DFT results

We ran LAK on r²SCAN geometries on an O atom (bonded to 3 Zn; to 1 In and 3 Zn without the defect; 3.65 Å from the defect) at an O vacancy (charge 0; the missing O was bonded to 1 In, 1 Ga and 2 Zn; nearest metals Ga at 1.8 Å, In at 2.3 Å, Zn at 2.5 Å, Zn at 2.5 Å and Zn at 3.2 Å) in amorphous InGaZnO4 (remark: such values missed their lab check; a learned potential made the glass) and found that its quadrupole coupling C_Q of ¹⁷O is 3.84 MHz.